amorphous InGaZnO4 of low density (5.53 g/cm³), O atom (bonded to 2 In and 1 Zn at 1.96 to 2.04 Å), defect-free, quenched sample 1 by LAK on r²SCAN geometries (remark: such values missed their lab check; a learned potential made the glass) => ¹⁷O quadrupole coupling C_Q (eQV_zz/h) 4.24 MHz